Computed values

When the Ti-Sn compound TiSn (P6/mmm, #191) is calculated with PBEsol+SOC, the DOS within ~0.2 eV of E_F is 1.110 states/eV per atom, the largest local spin magnetic moment μ_spin is 0.131 μ_B and the maximum magnitude of the site-projected orbital moment is 0.003 μ_B.

When MoW3S3Se5 (P3m1, #156) (-1% (0001) biaxial strain) is calculated with PET-OMAD-S+D3(BJ) (machine-learned potential), the volume per atom is 17.6 A^3/atom.

We ran r2SCAN meta-GGA on Sn2Ag4Se3STe2 (P1, #1) and found that its ΔH_f is -0.24 eV/atom.

When Hf3O (hafnium oxide) (R-3c, #167) is calculated with HSE06 hybrid DFT, the wavenumber of the lowest-lying optical phonon at the Brillouin zone centre (negative if imaginary) is 97.46 cm⁻¹.

When unstrained SnS (Pnma) is measured, the band gap is 1.1 eV. We ran MS1 on α-tin(II) sulfide (Pnma, #62) (-0.75% (001) biaxial strain) (remark: doubtful: the cell may not be fully relaxed) and found that its theoretical energy gap is 0.94 eV.

We ran r2SCAN meta-GGA on Sc4GaN5 (scandium gallium nitride) (Immm, #71) (remark: without LO-TO splitting) and found that its highest Γ-point phonon frequency is 677 cm⁻¹.

When Zn2GaPN4 (I-4) (+2% biaxial strain in the (001) plane) is calculated with PBEsol+U, the theoretical energy gap is 2.94 eV.

When Sr2ZnSi (Amm2) is calculated with MS2, the volume per atom is 29.6 A^3/atom.